Calculated properties

When CsRbMgI4 (P21/m, monoclinic) is calculated with r2SCAN+rVV10, the enthalpy of formation is -1.53 eV/atom.

We ran r2SCAN on Y2Ni3PtP4 (P-4m2, tetragonal) and found that its elastic tensor component C11 is 220 GPa, its elastic tensor component C12 is 115 GPa, its elastic tensor component C13 is 120 GPa, its elastic tensor component C33 is 265 GPa, its elastic tensor component C44 is 75.5 GPa and its elastic tensor component C66 is 41.5 GPa.

We ran r2SCAN+rVV10 on CsRbCuAs (P21/m) and found that its electron density-of-states effective mass is 0.41 m_0, its Nc at 300 K is 6.5e+18 cm⁻³, its energy separation to the next conduction band is 0.57 eV, its mh is 1.7 m_0, its hole DOS mass mdh is 1.8 m_0 and its effective density of states in the valence band at 300 K is 5.9e+19 cm⁻³.

We ran r2SCAN on ZrNi2Ge2 (P4/nmm, tetragonal) and found that its resistivity × MFP, worst axis is 21.4 ×10⁻¹⁶ Ω m².

When ScHfSn (P4/nmm) is calculated with r2SCAN (remark: metallic, and in good metals electrons carry most of the heat), the electron thermal conductivity ke at 300 K (WF law) is 19 W m⁻¹ K⁻¹, the ratio of bulk modulus to shear modulus is 2.24, the longitudinal speed of sound is 4.15 km/s, the transverse elastic wave velocity vt is 2.20 km/s, the Debye-averaged speed of sound is 2.46 km/s, the Debye temperature θD is 256 K and the κL,min is 0.58 W m⁻¹ K⁻¹.

We ran HSE06 on Sn2BiSb (R-3m, rhombohedral) and found that its computed band gap is 0.00 eV.

When Na2Ni3(PO4)2(OH)2 (C2/m, monoclinic) is calculated with r2SCAN+U, the ratio of bulk modulus to shear modulus is 2.19, the longitudinal speed of sound is 6.37 km/s, the transverse elastic wave velocity vt is 3.40 km/s, the Debye-averaged speed of sound is 3.80 km/s, the Debye temperature θD is 521 K and the κL,min is 1.6 W m⁻¹ K⁻¹.

We ran r2SCAN on Ca2MgCu3Sn4 (P-4m2, tetragonal) and found that its absolute value of the nuclear quadrupole coupling constant of magnesium is 2.66 MHz and its highest ν_NQR(Mg) is 0.798 MHz.